Compound & Space group & System & Method & Net spin moment of the cell [μB] & Largest spin moment on one atom [μB] \\
\hline
ZnN2O6 & Pa-3 & Al substitutional on Zn (AlZn), 1 out of 4 & revPBE & 1 & 0.046 \\
ordered Ge1.5Si1.5N4 & C2 & neutral Ge vacancy (VGe) (site 1 of 2), supercell of 28 atoms & optB88-vdW & 4 & 0.584 \\